First-principles data

(111) In₃La surface [#221], film thickness 8.2 Å
functional: GGA-PBEsol
electronic DOS in a window of about ±0.2 eV centered on the Fermi energy: 0.888 states/eV per atom

Co₂ScSi₂ [#139]
functional: GGA-PBE
electronic DOS in a window of about ±0.2 eV centered on the Fermi energy: 0.498 states/eV per atom

(010) Mo₂W surface [#69], film thickness 4.4 Å
functional: GGA-PBE
electronic DOS in a window of about ±0.2 eV centered on the Fermi energy: 1.030 states/eV per atom

(110) BiPdHf surface [#107], film thickness 11.9 Å
functional: GGA-PBE
electronic DOS in a window of about ±0.2 eV centered on the Fermi energy: 0.720 states/eV per atom